Computed values

When Bi2S2BrCl (space group P3m1) is calculated with r2SCAN+D4, the formation energy is -0.69 eV per atom. We ran r2SCAN on Zn$_{2}$YLi$_{2}$As$_{2}$ (space group R-3m) and found that its density is 5.28 g/cm³, its energy above competing phases is 230 meV/atom, its cohesive energy is 2.94 eV/atom and its states at Fermi level is 0.23 per eV per atom. When WTlRbO$_{4}$ (space group C2/m) is calculated with r2SCAN, the formation energy is -2.06 eV per atom. We ran r2SCAN on Sm$_{3}$GeC (space group Pm-3m) (remark: 4f moments left out) and found that its net magnetic moment is 0.00 μB per atom. We ran Boltzmann equation in r2SCAN on LS2 (Li$_{2}$Si$_{2}$O$_{5}$) (space group Ccc2) (temperature: 300) and found that its mean lattice thermal conductivity in r2SCAN at 300 K is 8.57 W/(m K), its lattice thermal conductivity in its worst direction at 300 K by the Boltzmann equation in r2SCAN is 6.90 W/(m K), its ratio of the best direction's lattice thermal conductivity to the worst's at 300 K by the Boltzmann equation in r2SCAN is 1.49, its mean width of the phonons, as a share of their frequency, in r2SCAN at 300 K is 1.6 % and its share of the lattice thermal conductivity that is tunnelling between modes at 300 K by the Boltzmann equation in r2SCAN is 7 %. We ran rev-vdW-DF2 on AuBrCl2 (space group C2/m) and found that its formation energy is -0.27 eV per atom. We ran r2SCAN, from the Fermi surface on RuPaB$_{2}$ (space group Pnma) and found that its mean plasma frequency is 2.72 eV. When Ba2ZnSi3 (space group Imm2) is calculated with r2SCAN+rVV10, the formation energy is -0.51 eV per atom. We ran r2SCAN+rVV10 on BiSI (space group Pnma) and found that its lowest optical vibration is 9 cm⁻¹ and its highest vibration at Γ, with the longitudinal shift is 291 cm⁻¹. When ScNiPd4H4 (space group Cmmm) is calculated with r2SCAN, the formation energy is -0.33 eV per atom. When Ta2O3F4 (space group P4/m) is calculated with HSE06 (remark: without LO-TO splitting), the highest zone-center phonon frequency is 935 cm⁻¹. When Sr(N3)Cl (space group P21/m) is calculated with r2SCAN+rVV10, the lowest optical vibration at Γ is 84 cm⁻¹ and the highest vibration at Γ, with the longitudinal shift is 2229 cm⁻¹.